{"formula": "an O vacancy near the interface of amorphous La2O3 on amorphous HfO2", "case": "1.2 Å into the amorphous HfO2 from interface 2, at a site bonded to 3 Hf + 1 La", "xc": "HISS", "remark": "one site in one model; a metastable level in HSE06; the glass itself may hold the carrier; the same calculation in HSE06 missed its lab check", "Fermi level above the amorphous La2O3 VBM at which charge states +1 and 0 have equal formation energy [eV]": 4.42}
{"formula": "Al1 As1", "case": "C incorporated on the As sublattice neighboring Te incorporated on the As sublattice, charge 0, Cs symmetry, local vibrational mode: the highest of 13 found about its light atoms, mainly a stretch of Al-C", "xc": "r2SCAN", "remark": "further local modes may be missing", "harmonic vibrational frequency shift on substituting ¹³C for the defect's ¹²C [cm-1]": -20.7}
{"formula": "a-In–Ga–Zn–O with cation ratio In:Ga:Zn = 4:1:1", "case": "O atom (bonded to 2 In and 1 Ga; 3.36 Å from the defect) at interstitial H (charge +1; as a hydroxyl; nearest metals Zn at 2.4 Å, Ga at 2.5 Å, In at 2.6 Å, In at 2.8 Å and In at 2.9 Å)", "xc": "HSE06 on r2SCAN geometries", "remark": "such values missed their lab check; a learned potential made the glass", "¹⁷O quadrupole coupling C_Q (eQV_zz/h) [MHz]": 6.03}
{"formula": "Al3 Ru2", "sg": "I4/mmm, tetragonal", "case": "Ga incorporated on the Al sublattice, energetically preferred site among the inequivalent ones", "xc": "PBEsol on r2SCAN geometries", "remark": "not checked against measurements", "heat of solution of gallium (references: bulk Ga and bulk Al) [eV]": 0.48}
{"formula": "a-HfO2 on a-InGaZn4O7", "case": "O atom (bonded to 1 Zn at 1.97 Å and 2 Hf at 2.00 to 2.18 Å; 3.5 Å from the defect's centre; 1.2 Å into the amorphous HfO2 from the interface) at an O vacancy (charge 0; 2.0 Å into the amorphous InGaZn4O7 from the interface) in a stack", "xc": "HSE06", "remark": "one small model of the interface; includes a wider rearrangement of the stack; atoms move off their sites", "oxygen partial atomic charge (IAO scheme, ground state) [e]": -0.99}
{"formula": "diamond (Fd-3m) with 1.56% of the C atoms replaced by Tl (2.8×10²¹ cm⁻³)", "case": "regularly spaced neutral dopants, constrained to the pristine r2SCAN cell, no SO coupling", "xc": "LAK on r2SCAN geometries", "remark": "not checked against measurements", "doping-induced conduction band edge shift (aligned at the host cores) [eV]": 0.027, "Bloch character retained by the conduction band edge [%]": 86, "percentage contribution of thallium to the conduction band minimum (CBM) [%]": 2.9, "conduction band edge spin splitting (minority minus majority) [eV]": 0.019}
{"formula": "bare Rh(111)", "case": "band of the C-C stretch of CH bonded to two C and Co (mixed with the bend of CH bonded to two C and Co; the higher in wavenumber of 2 such; 2 modes per cell) at the reacting site after the step CoCp(CO)2 → Co(C5H5)(CO)* + CO*, 1.0 nm² cell", "xc": "rev-vdW-DF2", "remark": "the product may have lower forms", "d_avg of the bonds involved in the stretching mode [Å]": 1.432}
{"formula": "gas-phase dissociative electron attachment e⁻ + AlCl2(iPr-amd) → AlCl2⁻ + iPr-amd", "case": "iPr-amd: N,N'-diisopropylacetamidinato", "xc": "r2SCAN-D4//ωB97X-D3(BJ)", "remark": "not checked against measurements", "thermochemical reaction threshold ΔE(0 K) [eV]": 3.10}
{"formula": "AlSb", "sg": "F-43m", "case": "Sb on Al's site at the Sb core of the 90° Shockley partial, Burgers vector 1/6⟨112⟩, line along ⟨110⟩, glide plane (111), core structure: glide set, with the double-period reconstruction, one defect per 17.5 Å of line", "xc": "HSE06 on r2SCAN geometries", "remark": "not checked against measurements", "lowest-formation-energy charge state in the dislocation core, EF at midgap [e]": -2, "ground-state charge of the defect in bulk material away from the dislocation, EF at the middle of the band gap [e]": 1, "(+2/+1) transition level above the bulk valence band maximum for the defect in bulk material [eV]": 0.52, "(+1/0) transition level above the bulk valence band maximum for the defect in bulk material [eV]": 0.91, "(0/-2) transition level above the bulk valence band maximum for the defect in bulk material [eV]": 1.73}
{"formula": "bare Ru(0001)", "case": "band of the rock of CH3 bonded to Ru and Si (the 2nd highest in wavenumber of 3 such; one mode per cell) at the reacting site after the step SiHMe3 → SiMe3* + H*, 1.0 nm² cell", "xc": "rev-vdW-DF2", "remark": "such values missed their lab check in r2SCAN+rVV10; the product may have lower forms", "ω_harm [cm-1]": 752}
{"formula": "monoclinic HfO2", "sg": "P21/c, monoclinic", "case": "Ba incorporated on the Hf sublattice neighboring Sn incorporated on the Hf sublattice, charge -1, spin 1/2, about C1 symmetry, nucleus: Hf with 7 O at 1.98 to 2.34 Å, 2.23 Å from the atom with the most spin", "xc": "HSE06", "remark": "the isotropic part lacks core polarization", "isotropic hyperfine coupling constant of ¹⁷⁷Hf [MHz]": -20.5, "¹⁷⁷Hf anisotropic hyperfine parameter b (A∥ = a + 2b) [MHz]": -0.65}
{"formula": "wurtzite AlN", "sg": "P63mc", "case": "Ge on Al's site next to a vacancy of N, charge +1, spin 1/2, about Cs symmetry, nucleus: Al with 3 N at 1.86 to 1.87 Å, 3.14 Å from the atom with the most spin", "xc": "PBEsol on HSE06 geometries", "²⁷Al CQ [MHz]": 17.2, "Voronoi spin population of the atom [electrons]": 0.114}
{"formula": "O vacancy near the interface of the (001) face of monoclinic HfO2 on amorphous SiO2", "case": "distance to interface 2 = 0.8 Å, in m-HfO2", "xc": "TASK", "remark": "one site in one model; shallow levels aren't counted; a lower state of another sort isn't counted", "stable charge q for EF at the VBM of monoclinic HfO2 [e]": 2, "stable charge state at EF = E_CBM of monoclinic HfO2 [e]": -1}
{"formula": "interstitial H near the interface of Al2SiO5 on GaN(0001)", "case": "0.3 Å into the GaN from interface 2, the N face, (000-1), of GaN against Al2SiO5, bonded to 1 N at charge +1, bonded to 1 Si at charge -1", "xc": "HISS", "remark": "one site in one model; the same calculation in HSE06 missed its lab check", "(+1/-1) charge transition level above the VBM of GaN [eV]": 3.40}
{"formula": "C1 Ta1", "sg": "Fm-3m, cubic", "case": "Br interstitial, Br on the C site with the host atom pushed off it, p(HBr) = p(H2) = 1 bar, assuming no compound formation", "xc": "RPBE on rescaled r2SCAN geometries", "remark": "not checked against measurements; the small cell strains the interstitial, raising its energy", "log10 of the bromine solubility (atoms per host atom) at 100 °C": -155.5, "log10 of the bromine solubility (atoms per host atom) at 400 °C": -88.4, "log10 of the bromine solubility (atoms per host atom) at 800 °C": -57.1}
{"formula": "Er-doped polar orthorhombic Hf0.5Zr0.5O2 (Pca2₁) with Er on 6.25% of cation sites and charge-compensating vacancies on 1.56% of O sites", "case": "polar-phase (001) in-plane lattice, ε∥ = 0%, this phase in its lowest-energy epitaxial orientation, single quasirandom Hf15Zr15Er2O63 supercell", "xc": "r2SCAN+rVV10", "remark": "not checked against measurements; 4f levels left out", "calculated band gap (counting any defect levels) [eV]": 3.78}
{"formula": "one Zn atom on free-standing monolayer 1H-MoTe2 with two Te vacancies, one in each face and as close as they can be", "case": "where it lands", "xc": "r2SCAN+rVV10", "remark": "this method missed its lab check", "distance from the sheet's mid-plane [Å]": 1.83}
{"formula": "amorphous In-Ga oxide (In:Ga = 1:2)", "case": "O atom (of a hydroxyl; neighbours Ga at 1.83 Å (which has 4 O), In at 2.19 Å (6 O); H at 0.974 Å; 0.97 Å from the defect) at interstitial H (charge -1; as a hydroxyl; nearest metals Ga at 2.5 Å, In at 2.7 Å, Ga at 2.8 Å, Ga at 3.0 Å and In at 3.1 Å)", "xc": "r2SCAN", "remark": "not checked against measurements; a learned potential made the glass; metals trap two of the electrons, and in HSE06 such forms are almost never as stable as charge +1; without the cell's charged background, about 0.2 eV higher per unit of positive charge; with the core hole its sign may differ", "initial-state O 1s core-level binding energy shift relative to the O average in the defect-free film [eV]": 0.35, "ΔEB(O 1s, initial state) with respect to the same site in the defect-free cell [eV]": 0.57}
{"formula": "layered hexagonal (held flat) AlN with O on 6.25% of the anion sites and compensating vacancies on 2.08% of the cation sites", "case": "clamped to the wurtzite phase's (0001) plane at +3% biaxial strain, Al47N45O3 cell", "xc": "HSE06 on r2SCAN+rVV10 geometries", "remark": "not checked against measurements", "ΔE relative to the wurtzite film [meV per formula unit]": 195.2}
{"formula": "CH2CN adsorbed on the Si-terminated NiSi2(111) surface precovered with 15.6 Si atoms/nm²", "case": "surface cell area 1.15 nm²", "xc": "rev-vdW-DF2", "remark": "the surface itself rearranges; the layer rearranges into a lower form than its reference", "closest C(ads)–Si(surf) contact [Å]": 1.94, "carbon–hydrogen bond length in the adsorbate [Å]": 1.10, "r(C–C) within the adsorbate [Å]": 1.45, "carbon–nitrogen bond length in the adsorbate [Å]": 1.16}
{"formula": "S-substituted monoclinic WO3(001) (3.7 O/nm² replaced, initially bare surface)", "case": "1.08 nm² surface cell", "xc": "HSE06//r2SCAN+rVV10", "valence band maximum of the slab's upper half relative to vacuum [eV]": -7.77, "lowest empty level of the top half of the slab, measured from vacuum [eV]": -5.87}
{"formula": "(101) surface of α-cristobalite SiO2 with 4.9 Q³ silanols per nm²", "case": "reaction O-H* + SiF4 → O-SiF3* + HF (first ligand exchange), 1.63 nm² supercell", "xc": "r2SCAN+rVV10", "saddle-point distance R(H···F) of the bond formed in the reaction [Å]": 1.40, "saddle-point distance R(Si···O) of the bond formed in the reaction [Å]": 1.69, "saddle-point distance R(H···O) of the bond formed in the reaction [Å]": 1.03, "transition-state O-H bond length, shorter of the two bonds broken [Å]": 1.05, "transition-state O-H bond length, longer of the two bonds broken [Å]": 1.62, "TS bond length of the scissile Si-F bond [Å]": 1.77}
{"formula": "Si-Si bond scission of SiH3-SiH3 by water in aqueous solution (silicon cluster model)", "case": "microsolvated by 2 additional waters, in pure water, direct adduct-free channel", "xc": "ωB97M-V/C-PCM//B3LYP-D4", "remark": "this method missed its lab check", "activation free energy at 25 °C (largest rise from the reactants or any earlier minimum) [kJ/mol]": 155.6, "log10(k_Eyring/s⁻¹) per bond at 25 °C in pure water": -14.5}
{"formula": "Ga1 N1", "case": "B incorporated on the Ga sublattice neighboring Ca incorporated on the Ga sublattice, charge 0, spin 1/2, about Cs symmetry, nucleus: N with 3 Ga at 1.96 Å, with the most spin", "xc": "DD-PBE0 on HSE06 geometries", "¹⁴N Fermi contact hyperfine constant [MHz]": 28.8, "axial part b of the ¹⁴N hyperfine interaction (A∥ = a_iso + 2b) [MHz]": 37.1, "e²Qq/h (¹⁴N) [MHz]": 4.25, "Voronoi spin population of the atom [electrons]": 0.815}
{"formula": "Ge3 N4", "sg": "P63/m, hexagonal", "case": "isostructural with β-Si3N4, shear plane (0001), shear direction [-12-10], remaining stresses relaxed", "xc": "r2SCAN", "strain perpendicular to the slip plane at a shear strain of 21% [%]": -2.0, "strain perpendicular to the slip plane at a shear strain of 24.5% [%]": -2.8, "strain perpendicular to the slip plane at a shear strain of 24.9% [%]": -3.0}
{"formula": "Ga(C2H5)3···CH3CH2OH precursor complex on the gas-phase protolysis pathway to Ga(CH3CH2O)(C2H5)2 + C2H6", "case": "singlet spin state", "xc": "r2SCAN-D4//ωB97X-D3(BJ)", "remark": "not checked against measurements", "ΔH_298 with respect to the isolated reactants [kJ/mol]": -55.5}
{"formula": "4H-SiC", "sg": "P63mc, hexagonal", "case": "Au interstitial, 4H polytype, charge 0, spin 1/2, about C1 symmetry, nucleus: C with 4 Si at 1.83 to 1.90 Å, 1.83 Å from the atom with the most spin", "xc": "r2SCAN on HSE06 geometries", "remark": "this charge is never the stable one; in a test radical the isotropic part was over 25% off the all-electron value", "A_iso(¹³C) [MHz]": 36.1, "anisotropic ¹³C HFC A_aniso (A∥ = A_iso + 2A_aniso) [MHz]": 4.27}
{"formula": "amorphous InGaZnO4", "case": "O atom (bonded to 1 In, 1 Ga and 1 Zn; 3.39 Å from the defect) at an O vacancy with one H 3.4 Å away (charge -1; as H on metal; the missing O was bonded to 3 In and 1 Ga; the metals nearest to the vacant site are Ga at 1.5 Å, Zn at 1.9 Å, Ga at 2.2 Å, Zn at 3.2 Å and Ga at 3.3 Å)", "xc": "HSE06 on r2SCAN geometries", "remark": "such values missed their lab check; a learned potential made the glass; metals trap two of the electrons, and in HSE06 such forms are almost never as stable as charge +1", "¹⁷O quadrupole coupling C_Q (eQV_zz/h) [MHz]": 4.33}
{"formula": "MoS2, 6 layers, stacking sequence AbA/BcB/CaC/AbA/CaC/BcB", "case": "stacking sequence read from the bottom up, capital letters denote anions", "xc": "rev-vdW-DF2", "remark": "not checked against measurements", "interlayer spacing between layers 1 and 2 from the bottom (nearest atomic planes) [Å]": 3.016, "interlayer spacing between layers 2 and 3 from the bottom (nearest atomic planes) [Å]": 3.015, "interlayer spacing between layers 3 and 4 from the bottom (nearest atomic planes) [Å]": 3.015, "interlayer spacing between layers 4 and 5 from the bottom (nearest atomic planes) [Å]": 3.015, "interlayer spacing between layers 5 and 6 from the bottom (nearest atomic planes) [Å]": 3.016}
{"formula": "GaAs(110) surface carrying 5.9 adsorbed fluorine atoms per nm², with no adsorbates beforehand", "case": "removal of one surface atom as GaF3(g), 1.35 nm² surface cell", "xc": "HSE06//r2SCAN+rVV10", "remark": "not checked against measurements; a rebuilt layer, which a real surface needn't reach; an upper bound", "ΔE_rem (minimum over sites found, any ligands supplied by the surface) [eV]": 4.18}
{"formula": "Si–N bond cleavage by aqueous H2F3⁻ in the silicon nitride cluster model Si(NH2)(OH)2-N(SiH3)2", "case": "associative attack at 1 molar etchant, with 3 more water molecules included explicitly", "xc": "PBE0-D3(BJ)/SMD//B3LYP-D4", "remark": "this method missed its lab check; in ωB97M-V/SMD it lies below a neighboring minimum, so is no barrier from that side", "ΔG(isolated reactants → Si–N cleavage TS4) at 25 °C [kJ/mol]": -22.7}
{"formula": "homogeneous gas-phase protolytic reaction between BClI2 and HI producing BI3 and HCl", "xc": "ωB97X-D3(BJ)", "ΔS_rxn at 298 K and 1 bar [J/(mol K)]": -10.8, "zero-point energy correction to the reaction enthalpy [kJ/mol]": 1.3}